orthorhombic Na4V2O7 in #19 by r2SCAN => formation energy -2.41 eV/atom [measured: Na4V2O7 (phase not stated): formation enthalpy = -2934.7 kJ/mol (298 K)]
monoclinic Al2(CN2)3 in #12 by r2SCAN => formation energy -0.51 eV/atom
tetragonal NiZn10Si9P20 in #82 by r2SCAN => formation energy -0.35 eV/atom
Ti3C in P-3m1 by PBEsol => formation energy -0.48 eV/atom